According to r2SCAN molecular dynamics, one impact of a neutral 25 eV H atom on bare Cu(111) surface (incident along the normal, aimed at a point 0.1 Å from the highest Cu atom, on a line that passes 0.10 Å from Cu at the top and 1.36 Å from Cu 2.1 Å below the top, slab at 0 K, depths below the host's highest atom, negative above it) (remark: the pseudopotentials make the closest collision's repulsion too high; one trajectory, not a mean; leaves out the loss to the electrons, which may be larger) has an instantaneous depth of the bombarding particle 0.1 fs into the trajectory of -2.81 Å, an instantaneous depth of the bombarding particle 1 fs into the trajectory of -2.18 Å, an instantaneous depth of the bombarding particle 1.9 fs into the trajectory of -1.55 Å, an instantaneous depth of the bombarding particle 2.8 fs into the trajectory of -0.92 Å, an instantaneous depth of the bombarding particle 3.4 fs into the trajectory of -0.66 Å and an instantaneous depth of the bombarding particle 4.4 fs into the trajectory of -1.04 Å.

At the HSE06 on r2SCAN+rVV10 geometries level, antipolar orthorhombic (Pbca) Hf<sub>0.5</sub>Zr<sub>0.5</sub>O<sub>2</sub> doped with 18.8 cat.% Sn (stress-free, one quasi-random Hf13Zr13Sn6O64 cell) (remark: not checked against measurements) shows an energy difference from the polar Pca2_1 phase, E − E(Pca2_1) of 3.3 meV per formula unit.

According to rev-vdW-DF2, EtCOOH adsorbed on bare cubic TaN(100), distorted (coverage 0.65 per nm², intact) (remark: the same calculation in r2SCAN+rVV10 missed its lab check; the thin slab distorts; the surface is metastable, as it has a lower form; at best metastable, as a reacted form is lower in r2SCAN+rVV10) has a ΔE<sub>ads</sub> (negative means binding) of -1.78 eV.

At the ωB97M-V/SMD//B3LYP-D4 level, the aqueous oxidation of the Si-Si bond of Si(OSiH3)2(SiH3)-SiH3 (a cluster model of silicon under its native oxide) by H2O2 (3 further explicit waters, etchant at 1 mol/L, multistep oxidation) (remark: this method missed its lab check) shows a maximum Gibbs energy rise from the reactants or any minimum to a later transition state at 25 °C of 102.3 kJ mol⁻¹, a log₁₀(k<sub>TST</sub>/s⁻¹) per bond (25 °C, [etchant] = 1 M) of -5.1 and a log k<sub>2</sub> (Eyring, per bond, k<sub>2</sub> in M⁻¹ s⁻¹, 25 °C, infinite dilution) of -5.1.

According to rev-vdW-DF2, the bond scission of adsorbed SiIOCH(CH<sub>3</sub>)<sub>2</sub> that gives CH<sub>3</sub>CH(CH<sub>3</sub>)O* and SiI* on Si-terminated C54-type TiSi<sub>2</sub>(111) (remark: this method missed its lab check) has an E<sub>a</sub> from the adsorbed reactant of 0.63 eV.

At the GGA-PBEsol level, w-AlN:Sb with Sb at 33.3% of cation sites (stress-free, one quasi-random Al32Sb16N48 cell) (remark: the same calculation in r2SCAN+rVV10 missed its lab check; the gap is narrow, which makes responses unsure; linear only in small fields; functionals disagree widely) shows a k_t² of 1.9 %.

According to r2SCAN+rVV10, Ta3 cluster on Al(111) (lowest form found, unreacted with the surface) (remark: this method missed its lab check; includes a reaction with the surface) has a dissociation energy for loss of one atom as an isolated adatom of 2.84 eV.

At the HSE06 hybrid DFT level, amorphous gallium zinc oxide (Ga:Zn = 5:1 in atomic ratio) with interstitial oxygen (at a site where it rests at charge 0 as a peroxide ion, with O bonded to Ga at 1.93 Å, Ga at 1.95 Å, and O bonded to Ga at 2.02 Å, Ga at 2.04 Å, Fermi level at the conduction band minimum, against ½O2) (remark: a learned potential made the glass; not checked against measurements, and a related check on crystals missed; a single hole may be bound too weakly; one site in one model; includes a lasting rearrangement of the glass) shows an energy of formation for charge state -1 of -0.54 eV.

According to r2SCAN meta-GGA, an antimony-on-aluminum substitution in α-alumina (net spin 0 μB at charge 0 and 1 μB at charge -1) (remark: such values missed their lab check) has a relaxation energy in charge state 0, from the equilibrium geometry of charge state -1 of 1.69 eV, a S (q = 0, from the q = -1 geometry) of 47, a ħω_eff, charge state q = 0, along the 0/-1 configuration coordinate of 30 meV, a ħω_eff, charge state q = -1, along the 0/-1 configuration coordinate of 27 meV and a luminescence band width at 0 K for capture of a hole by the defect with charge -1 of 0.62 eV.

At the r2SCAN meta-GGA level, a Zn atom (bonded to 4 O; 2.57 Å from the defect) at an O vacancy holding two H (charge +2; as one H on metal and a hydroxyl; the missing O was bonded to 3 In; nearest metals In at 1.8 Å, In at 2.5 Å, In at 2.7 Å, Zn at 3.3 Å and In at 3.5 Å) in a-InGaZnO (In:Ga:Zn = 3:1:1) (remark: such values missed their lab check; a learned potential made the glass) shows a ⁶⁷Zn quadrupole coupling constant (C_Q) of 20.4 MHz and an electric field gradient asymmetry parameter of 0.54.

According to ωB97X-D3(BJ), the protolysis reaction TiCl<sub>4</sub>(g) + CH<sub>3</sub>CH(CH<sub>3</sub>)OH(g) → Ti(CH<sub>3</sub>CH(CH<sub>3</sub>)O)Cl<sub>3</sub>(g) + HCl(g) has a 298 K reaction entropy at 1 bar of -2.0 J/(mol K) and a zero-point energy correction to the reaction enthalpy of -11.1 kJ mol⁻¹.

At the rev-vdW-DF2//r2SCAN+rVV10 level, a full inhibitor layer of acetylacetone (enol) (bound by Hacac + OH* → C5H7O2* + H2O) on amorphous TiO2 with 4.1 OH per nm² (1.46 nm² cell, 2.0 molecules per nm²) (remark: r2SCAN+rVV10 missed its lab check on layers' densities and losses; one patch of a glass that a learned potential made; sensitive to the site) shows an average energy change of the reaction per molecule of -0.46 eV and a reaction energy for reinstating the most weakly bound molecule in the layer of 0.02 eV.

According to r2SCAN-D4//ωB97X-D3(BJ), the gas-phase dissociative ionization e⁻ + BMe(OiPr) → BMe⁺ + OiPr + 2 e⁻ (remark: not checked against measurements) has a 0 K thermochemical threshold energy of 13.32 eV.

At the GGA-PBEsol level, the band of the Mo-Cl stretch of Cl bonded to Mo (mixed with the motion of the slab's own bonds; one mode per cell) at the reacting site after the step MoO2Cl2 → MoO2Cl* + Cl* on bare AlN(10-10) (0.9 nm² cell) (remark: the product may have lower forms) shows a d<sub>avg</sub> of the bonds involved in the stretching mode of 2.269 Å.

At the HSE06 on r2SCAN+rVV10 geometries level, Mg on the Al site at the 180° domain boundary on the (10-10) plane in wurtzite AlN (the zigzag inversion boundary IDB*, charge -1, one defect per 93 Å² of wall) (remark: not checked against measurements; uncorrected for its images' field, which can attract the wall) shows an E<sub>bind</sub> (defect–wall, positive when attractive) of 0.083 eV and a magnitude of ΔE between the domains on either side of the wall of 0.000 eV.

According to PBE0-D3(BJ) on r2SCAN+rVV10 geometries, the reaction Si-O + HCl → Si-Cl + H-O of one molecule with one Si-O bond in fluorosilicate glass (SiOF) with 7% F (modelled as Si36F8O68) (at one 1.62 Å bond picked for a low product, with the attacked Si bonded to 1 F and 3 O, and the leaving O to 2 Si at an angle of 135° to the bond) (remark: the same calculation in r2SCAN+rVV10 missed its lab check on reaction energies; the glass is a bond-switching model) has a Δ<sub>r</sub>E relative to the infinitely separated molecule and glass, negative if exoergic of -0.22 eV.

At the r2SCAN+rVV10 level, the reaction Hf(NEtMe)4 → C12H31HfN4* + H* (by C-H scission; Hf(NEtMe)4 = tetrakis(ethylmethylamido)hafnium) at a full inhibitor layer of trimethoxy(propyl)silane (bound by Si(nPr)(OMe)3 → SiC6H15O3* + ½ H2; 1.9 per nm²), less one molecule per cell, on bare Ru(0001) surface (1.57 nm² cell) (remark: not checked against measurements) shows a transition-state energy relative to the separated reactants of -1.40 eV, an activation barrier from the adsorbed state of 0.90 eV, a ΔE<sub>TS</sub> = E<sub>TS</sub>(with inhibitor) − E<sub>TS</sub>(without inhibitor), best site on each surface of 2.06 eV and an energy change of reaction from isolated reactants to adsorbed products of -2.24 eV.

According to DD-r2SCAN, a nitrogen interstitial in alpha-quartz silica in P3<sub>2</sub>21 (net spin 0 μB at charge -1 and 1 μB at charge -2, in a metastable form at charge -1) (remark: a lower electronic state was found; one charge is never the lowest (negative U); one vibration describes it poorly; from an extrapolated curve; such values missed their lab check) has a S (q = -2, from the q = -1 geometry) of 160.

According to CCSD(T)//ωB97X-D3(BJ), the gas-phase dissociative electron attachment e⁻ + SiMe2(NH2) → SiMe(NH2) + CH3⁻ (remark: not checked against measurements) has a 0 K thermochemical threshold energy of 1.98 eV.

At the r2SCAN meta-GGA level, Ti<sub>2</sub>Ga<sub>3</sub> in P4/m shows a lattice constant a of 6.240 Å and a c-axis length of 3.978 Å. Measurements on it find a = 6.284, c = 4.01 Å (Ti2Ga3 type (tP10), X-ray powder diffraction).

According to PBEsol on HSE06 geometries, the aluminum-gallium pair (Al<sub>Si</sub>–Ga<sub>Si</sub>) in silicon-I (charge -1, spin 1/2, about C3v symmetry) has a total spin population on the Al atoms of 0.20 electrons, a total spin population on the Ga atoms of 0.22 electrons and a total spin population on the Si atoms of 0.58 electrons.

At the ωB97M-V//r2SCAN+rVV10 level, octafluorocyclobutane adsorbed on a free monolayer of MoS2, with one top S in 16 missing (coverage 0.72 per nm², intact) (remark: not checked against measurements) shows a ΔE<sub>ads</sub> (negative means binding) of -0.43 eV.

At the r2SCAN+rVV10 level, S_i within the layer of freestanding monolayer WS<sub>2</sub> (2H phase) under a biaxial tensile strain of 4% (remark: the carrier is lower when delocalised; the same atoms are lower as another defect; one charge is never the lowest in HSE06 (negative U); such values missed their lab check) shows an E(0/-1) - E<sub>VBM</sub> of 1.53 eV, an E<sub>CBM</sub> - E(0/-1) of -0.52 eV and a position of the 0/-1 defect transition level relative to E<sub>vac</sub> of -4.16 eV.

At the HSE06 on r2SCAN geometries level, an O atom (bonded to 2 In and 1 Ga; 3.97 Å from the defect) at interstitial H (charge -1; as H on metal; nearest metals In at 1.9 Å, In at 2.3 Å, In at 2.7 Å, In at 3.2 Å and Ga at 3.4 Å) in amorphous InGaO_x (In/Ga = 1/1) (remark: such values missed their lab check; a learned potential made the glass; usually not the lowest form at this charge) shows a ¹⁷O quadrupolar coupling constant C_Q of 5.63 MHz.